Crystal  Space group  Case  Functional  Remark  Q_Bader(Re), q = +2 [e]  Q_Bader(Re), q = +1 [e]  Q_Bader(Re), q = 0 [e]  Q_Bader(Re), q = -2 [e]  Q_Bader(Re), q = -3 [e]
cristobalite-like GeSe2  I-42d, #122  rhenium substitutional on germanium  r2SCAN+rVV10  this charge state isn't settled  0.98  0.92  0.87  0.87  0.81